crystal & space group & functional & remark & net magnetization [μ_B/atom] \\
\hline
MnCoRu14 & P4/mmm & DFT-r2SCAN & - & 0.00 \\
Mg₂TiO₂(BO₃) & Pbam, No. 55 & r2SCAN+U & - & 0.00 \\
ordered Sn₀.₂₅Ge₀.₇₅O₂ & Immm, No. 71 & DFT-r2SCAN & - & 0.00 \\
Al₁₅RhGe₁₆O₄₈ & P312, No. 149 & DFT-r2SCAN & - & 0.00 \\
TiFe6Ge6 & P6/mmm & DFT-r2SCAN & - & 0.00 \\
Zr₆CO₂ & P-31m, No. 162 & r2SCAN+rVV10 & - & 0.00 \\
Ag₁₆Cu₈P₈TeS₃₁ & P1, No. 1 & r2SCANh & - & 0.00 \\
Y₁₁Mg₉Co₄ & Cmmm, No. 65 & DFT-r2SCAN & the magnetic order is undecided & 0.09 \\
Ni3Si & I4/mmm & DFT-r2SCAN & - & 0.00 \\
C40 tantalum disilicide & P6₄22, No. 181 & DFT-r2SCAN & - & 0.00 \\
Mo₃Zn₂N & P4₁32, No. 213 & DFT-r2SCAN & - & 0.00 \\
Sr₁₁(CN₂)₂N₆ & P4₂/mnm, No. 136 & DFT-HSE06 & - & 0.00 \\
ScSbO₄ & P2/c, No. 13 & DFT-r2SCAN & - & 0.00 \\
Pd₅Sn₂ & P4/mmm, No. 123 & DFT-r2SCAN & - & 0.00 \\
Sm2Te5 & Cmcm & r2SCAN+rVV10 & 4f moments left out & 0.00 \\
Au3Bi5Sb & P31m & r2SCAN+D4 & - & 0.00 \\